formula & space group & theory & c11 [GPa] & c12 [GPa] & c13 [GPa] & c33 [GPa] & c44 [GPa] \\
\hline
LaPd2Hg2 & Fmmm & MACE-MPA-0 (machine-learned potential) & 72.86 & 76.53 & 55.70 & 87.28 & 7.04 \\
trigonal Hf1 Ni3 Zn2 & P-3m1, trigonal & PET-OMat-S (machine-learned potential) & 224.8 & 120.1 & 103.1 & 237.1 & 21.35 \\